DFT results

orthorhombic NaBiHf2O6 (Imm2), -1% uniaxial strain along [001]
functional: PBEsol
computed band-gap energy: 2.92 eV